Q: What does HISS give for substitutional C on the Si site near the SiO2/4H-SiC(11-20) interface (d = 2.1 Å from interface 2 into a-SiO2, local coordination 4 × O) (remark: one site in one model; includes a wider rearrangement of the stack; involves a charge that breaks a bond of the interface's own; the same calculation in HSE06 missed its lab check)?
A: The defect level (0/-1) above EV of 4H-SiC is 2.11 eV.